Q: What does DFT-PBE give for orthorhombic aluminum antimonide (AlSb) [Cmcm, #63] ([010] axis strained uniaxially by +3%)?
A: The lowest optical phonon at the zone centre (negative if imaginary) is 66.89 cm⁻¹.

Q: What does MACE-MPA-0 (machine-learned potential) give for tetragonal gold dioxide (AuO$_2$) [P4$_2$/mnm, #136]?
A: The lowest optical phonon at the zone centre (negative if imaginary) is -44.79 cm⁻¹.

Task: estimate the PET-OMat-S (machine-learned potential) result for tetragonal TiRuIrAl [P4mm, #99] ([110] axis strained uniaxially by +2%).
Answer: lowest optical phonon at the zone centre (negative if imaginary) 130.2 cm⁻¹

Q: What does DFT-PBE give for trigonal InAlPAs [P3m1, #156] (-1.6% (0001) biaxial strain)?
A: The lowest optical phonon at the zone centre (negative if imaginary) is 64.13 cm⁻¹.

Q: What does SevenNet-0 (machine-learned potential) give for rhombohedral Ir$_4$GeSi$_3$ [R3, #146]?
A: The lowest optical phonon at the zone centre (negative if imaginary) is 61.56 cm⁻¹.

Q: What does PET-OMat-S (machine-learned potential) give for rhombohedral Cd$_2$SeTe [R3m, #160] ((0001) plane strained biaxially by +3%, remaining dimensions unchanged)?
A: The lowest optical phonon at the zone centre (negative if imaginary) is 34.43 cm⁻¹.

Task: estimate the SevenNet-0 (machine-learned potential) result for Ge5SnN8 [F-43m].
Answer: lowest optical phonon at the zone centre (negative if imaginary) 134.4 cm⁻¹

Q: What does PET-OMat-S (machine-learned potential) give for a 2D sheet of H$_2$ZnO$_2$ (biaxial in-plane strain ε = +1%)?
A: The lowest optical phonon at the zone centre (negative if imaginary) is 205.9 cm⁻¹.